Q: What does r²SCAN on an unrelaxed geometry taken from a crystal give for gaseous Co(C8H15N2O)2 (C8H15N2O has SMILES CC([O-])=C(C)N=NC(C)(C)C) (from the crystal, s.g. P21212, 6 f.u./primitive cell)?
A: The ΔE(S = 3/2 → S = 1/2) is 64 kJ mol⁻¹ and the ΔE(S = 3/2 → S = 5/2) is 210 kJ mol⁻¹.